First-principles data

| Formula | System | Method | Remark | Result |
|---|---|---|---|---|
| reaction MoH2Cp2* → MoH2(cyclo[CCHCHCHCH])(Cp)* + H* on Mo(321) precovered with 6.6 CO per nm² | A = 1.67 nm² | harmonic transition-state theory on rev-vdW-DF2 | this method missed its lab check on clean surfaces' barriers; an adsorbate's ring lies on the surface, and has nearly left its metal; the barrier may be too low, as DFT didn't follow the whole path; DFT didn't follow the whole path; may be too fast, as any rise to the separated fragments isn't counted | log10 of the forward rate constant in s⁻¹ (200 °C) 8.7; log10 of the forward rate constant in s⁻¹ (300 °C) 9.4; log10 of the forward rate constant in s⁻¹ (400 °C) 10.0 |
| loss of one H atom from adsorbed Ir(CH2CHCH2)3 to the Ir(211) surface, leaving Ir(CH2CHCH2)2(CH2CHCH)* and H*, at a CO precoverage of 7.7 per nm² | A = 1.82 nm² | harmonic transition-state theory on RPBE//rev-vdW-DF2 | may be too fast, as any rise to the separated fragments isn't counted; the reactant is unbound in this method, so this means little | log10 of the forward rate constant in s⁻¹ (200 °C) 4.2; log10 of the forward rate constant in s⁻¹ (300 °C) 5.7; log10 of the forward rate constant in s⁻¹ (400 °C) 6.8 |
| loss of one H atom from adsorbed CHCCHCHCHCCH to the Rh(100) surface, leaving CHCCHCHCHCC* and H* | - | harmonic transition-state theory on r2SCAN+rVV10//rev-vdW-DF2 | the same calculation in rev-vdW-DF2 missed its lab check on barriers | log10 of the forward rate constant in s⁻¹ (200 °C) 5.6; log10 of the forward rate constant in s⁻¹ (300 °C) 6.9; log10 of the forward rate constant in s⁻¹ (400 °C) 7.9; log10 of the backward rate constant in s⁻¹ (300 °C, per site at unit coverages) 6.7 |
| reaction Ru(cymene)(chd)* → Ru(cyclo[CH2CHCHCHCHCH])(cymene)* + H* on Ru(10-15) precovered with 5.9 O per nm² | 1.69 nm² cell, chd: 1,3-cyclohexadiene, cymene: p-cymene | harmonic transition-state theory on optB88-vdW//rev-vdW-DF2 | the same calculation in rev-vdW-DF2 missed its lab check on clean surfaces' barriers; the layer rearranges into a higher form than its reference, and a lower one may exist; an adsorbate's ring lies on the surface, and has nearly left its metal; an adsorbed state may be short-lived; it may split as it lands; the barrier may be far too high, as the path may not begin at the reactant's lowest pose; the search may have missed a lower arrangement of the layer; may be too fast, as any rise to the separated fragments isn't counted | log10 of the forward rate constant in s⁻¹ (200 °C) 7.9; log10 of the forward rate constant in s⁻¹ (300 °C) 8.9; log10 of the forward rate constant in s⁻¹ (400 °C) 9.6 |
| Cl transfer from adsorbed Al(acac)Cl to the Al/Ru-terminated RuAl(110) surface to leave adsorbed Al(acac) | acac: acetylacetonate | harmonic transition-state theory on r2SCAN+rVV10//rev-vdW-DF2 | the same calculation in rev-vdW-DF2 missed its lab check on barriers; the slab's lower magnetic state isn't used | log10 of the forward rate constant in s⁻¹ (200 °C) 7.1; log10 of the forward rate constant in s⁻¹ (300 °C) 8.6; log10 of the forward rate constant in s⁻¹ (400 °C) 9.6; log10 of the backward rate constant in s⁻¹ (300 °C, per site at unit coverages) 12.5 |
| reaction MoF5* + SiCl3* → MoF4* + SiCl3F* on tetragonal MoSi2(110) with a mixed Mo/Si termination | - | harmonic transition-state theory on optB88-vdW//rev-vdW-DF2 | the same calculation in rev-vdW-DF2 missed its lab check on barriers | log10 of the forward rate constant in s⁻¹ (200 °C, per site at unit coverages) 5.6; log10 of the forward rate constant in s⁻¹ (300 °C, per site at unit coverages) 6.9; log10 of the forward rate constant in s⁻¹ (400 °C, per site at unit coverages) 7.9; log10 of the backward rate constant in s⁻¹ (300 °C, per site at unit coverages) -2.4 |
| elementary step *CH3CH2CH2N(CH3)CH3 → *CH3CHCH2N(CH3)CH3 + *H on the Ni/Si-terminated (010) facet of NiSi in the cell setting with b < a < c | - | harmonic transition-state theory on optB88-vdW//rev-vdW-DF2 | the same calculation in rev-vdW-DF2 missed its lab check on barriers | log10 of the forward rate constant in s⁻¹ (200 °C) 2.5; log10 of the forward rate constant in s⁻¹ (300 °C) 4.1; log10 of the forward rate constant in s⁻¹ (400 °C) 5.3; log10 of the backward rate constant in s⁻¹ (300 °C, per site at unit coverages) -0.9; log10 of the reaction probability per collision from the gas (300 °C) -2.8 |